crystal; symmetry; system; theory; remark; result
SiO₂/4H-SiC(112̄0) interface; -; "Si atom (bonded to 2 O at 1.60 to 1.90 Å, 1 C at 1.90 Å and 1 Si at 2.44 Å; 1.6 Å from the defect's centre; 0.6 Å into the amorphous SiO2 from the interface) at an O vacancy with added H (charge +1; 0.7 Å into the amorphous SiO2 from the interface) in a stack"; HSE06 ΔSCF; "atoms' shifts narrowly missed their lab check; one small model of the interface; the passivant doesn't stay bonded at the defect; the frozen core made Si's shifts 12% too large in test molecules; includes this model's interface dipole"; core-level Si 2p binding-energy shift (relative to the mean line inside the 4H-SiC without the defect) 2.15 eV
bare cubic TaN(100), distorted; -; "surface Ta atom (bonded to 5 N, and to O of the adsorbate; 0.6 Å below the adsorbate-free surface's top heavy atom; one of 4 alike) beside intact adsorbed dicobalt hexacarbonyl tert-butylacetylene, coverage 0.65 per nm²"; PBEsol ΔSCF on r2SCAN+rVV10 geometries; "its lab check passed, but had no case like this; the thin slab distorts; the surface is metastable, as it has a lower form; a lower magnetic state wasn't used; partly dissociated, with a bond stretched by over 18%; the slab is probably too thin, so it may be 0.4 eV off; its calibration, in a metal, may not carry over"; core-level Ta 4f7/2 binding energy (from the Fermi level, calibrated to one measured line) 23.88 eV
α-cristobalite SiO₂(101) surface with 4.9 single silanol groups per nm²; -; "band of the B-O stretch of O bonded to B and Si (mixed with the symmetric B-O stretch of OH bonded to B; one mode per cell) at the reacting site before the step B-O-H* + HfCl4 → B-O-HfCl3* + HCl (earlier: BCl3 binds at O-H and loses Cl as HCl, then H2O replaces the grafted group's Cl with OH, releasing HCl (twice)), 1.6 nm² cell"; PBEsol; not checked against measurements; infrared intensity (per cell, field normal to the surface) 210 km/mol
polar orthorhombic (Pca21) ZrO2 with La on 3.12% of the cation sites, Sc on 3.12% of the cation sites and compensating vacancies on 1.56% of the O sites; -; stress-free, one quasi-random Zr30LaScO63 cell, uniform polarization reversal through the tetragonal structure; HSE06 on r2SCAN+rVV10 geometries; -; calculated band gap (at the transition state) 5.10 eV
Rh atom inserted into amorphous Si₂N₂O; -; charge -1, Fermi level at mid-gap, mean over cells' lowest sites; DD-PBE0 on r2SCAN geometries; "not checked against measurements; a learned potential made the glass"; solution energy (against a free Rh atom) -2.56 eV
bare CoSi2(111), ending in a Si-Co-Si trilayer; -; Br atom (bonded to Si and Co of the surface) of reacted TiBr4 (split into Br3Ti (on Co and Si) and Br (on Co and Si)), coverage 0.91 per nm²; RPBE ΔSCF on r2SCAN+rVV10 geometries; "its lab check passed, but had no case like this; other products may be lower"; core-level Br 3d5/2 binding energy (from the Fermi level, calibrated to one measured line) 69.20 eV
Ru(0001) surface with a (2×2) overlayer of O in hcp hollows at 0.25 ML coverage; -; band of the Ru-O stretch of O bonded to Hf and three Ru (3 modes per cell) at the reacting site after the step Hf(NMe2)4 → Hf(NMe2)3* + NMe2*, 1.0 nm² cell; r2SCAN+rVV10; "not checked against measurements; the product may have lower forms"; infrared intensity (per cell, field normal to the surface) 11 km/mol
In3AlAs4; P-43m; Cd on Al's site, an ordered alloy; HSE06 + a hydrogenic model with r2SCAN's band mass; "spin-orbit coupling matters here, and is left out; not checked against measurements"; "transition level above valence band (0/-1) 0.04 eV; transition level below conduction band (0/-1) 0.99 eV"
SiH2CH3 adsorbed on Ni-terminated δ-Ni2Si(100) (axes b < a < c) precovered with 5.7 CO per nm²; -; 1.05 nm² cell; rev-vdW-DF2; the layer rearranges into a higher form than its reference, and a lower one may exist; "shortest bond from adsorbate Si to surface Ni 2.30 Å; shortest bond from adsorbate H to surface Ni 1.61 Å; longest C-H bond length within the adsorbate 1.10 Å; C-Si bond length within the adsorbate 1.87 Å; longest Si-H bond length within the adsorbate 1.69 Å"
silicon; -; substitutional Nb dopant, charge -1, 2 unpaired electrons; r2SCAN + T-matrix; "not checked against measurements; leaves out scattering by the defect's spin or reorientation"; lowest resonant phonon-scattering frequency (sharp or broad, from the scattering phase shifts) 2.5 THz
amorphous indium-zinc oxide (5:1 In:Zn); -; metal atom (of those within 4 Å) whose 1s level changes most at interstitial H (charge +1); LAK ΔSCF on r2SCAN geometries; "not checked against measurements; a learned potential made the glass; some sites include a lasting rearrangement of the glass"; "scatter (1σ) of the core-level In 3d binding-energy shift (over 21 sites where that is In) 0.23 eV; scatter (1σ) of the core-level Zn 2p binding-energy shift (over 7 sites where that is Zn) 0.39 eV"
diffusion of the W vacancy along the (211) twin boundary in C11b WSi2; -; -; RPBE; "not checked against measurements; may depend on the cell's width"; "migration barrier in the easiest direction minus the bulk's -2.26 eV; migration barrier in the easiest direction minus the bulk's, plus the segregation energy -2.60 eV"